Simulation summary

formula	space group	functional	remark	result
orthorhombic AgNpSbS₄	Imma	r2SCAN+rVV10	-	calculated band gap with spin-orbit coupling 0.43 eV
Ba2PdIrO6	C2/m	r2SCAN	-	calculated band gap with spin-orbit coupling 0.35 eV
monoclinic Tl₃La₂HoTe₆	C2/m	r2SCAN+rVV10	4f levels left out	calculated band gap with spin-orbit coupling 0.93 eV; calculated least direct gap with spin-orbit coupling 1.37 eV
trigonal KPbTbCl₆	P3̄1c	HSE06	4f levels left out	calculated band gap with spin-orbit coupling 4.81 eV; calculated least direct gap with spin-orbit coupling 4.85 eV
monoclinic Na₃ErBi₂Se₆	C2/m	HSE06	4f levels left out	calculated band gap with spin-orbit coupling 1.74 eV; calculated least direct gap with spin-orbit coupling 2.02 eV
orthorhombic NaNiIrO₄	Imma	r2SCAN+U	-	calculated band gap with spin-orbit coupling 0.15 eV
Eu2HoTaO6	P21/c	HSE06	4f levels left out	calculated band gap with spin-orbit coupling 1.82 eV
PtSi3P2	P1	GW (G0W0@r2SCAN)	-	calculated band gap with spin-orbit coupling 0.97 eV
monoclinic Tl₂Cu₂PuS₄	C2/m	r2SCAN	-	calculated band gap with spin-orbit coupling 0.36 eV
monoclinic LiAgIrF₆	C2/c	r2SCAN	-	calculated band gap with spin-orbit coupling 0.40 eV
monoclinic BaAg₂IrF₈	P2/m	r2SCAN	-	calculated band gap with spin-orbit coupling 0.46 eV
monoclinic Tl₃TbBi₂S₆	C2/m	HSE06	4f levels left out	calculated band gap with spin-orbit coupling 1.17 eV; calculated least direct gap with spin-orbit coupling 1.59 eV
Tl3ErBr6	C2	HSE06	4f levels left out	calculated band gap with spin-orbit coupling 3.57 eV; calculated least direct gap with spin-orbit coupling 3.75 eV
monoclinic Na₃Tm₂BiTe₆	C2/m	HSE06	4f levels left out	calculated band gap with spin-orbit coupling 1.83 eV; calculated least direct gap with spin-orbit coupling 1.84 eV
rhombohedral Na₄Ce₃NpS₈	R3̄m	r2SCAN	-	calculated band gap with spin-orbit coupling 0.64 eV
monoclinic K₃ErBi₂S₆	C2/m	HSE06	4f levels left out	calculated band gap with spin-orbit coupling 2.21 eV; calculated least direct gap with spin-orbit coupling 2.22 eV